Computed values

SnWO5 [I4mm] was studied in DFT-PBE, where its electron band mass equals 1.00 m₀. Within DFT-PBEsol, MoW [Cmmm] is found to have a frequency of the lowest Γ-point optical mode (negative values denote imaginary frequencies) of 145.0 cm⁻¹. Within DFT-PBEsol, YLaAl2O6 [P-3m1] is found to have a frequency of the lowest Γ-point optical mode (negative values denote imaginary frequencies) of 100.9 cm⁻¹. Within revPBE, Sn2HfRuO6 [P4/mmm] is found to have an electronic DOS in a window of about ±0.2 eV centered on the Fermi energy of 0.356 states/eV per atom, a spin polarization P close to the Fermi level of -1.47 % and a largest on-site spin moment of 0.852 Bohr magnetons.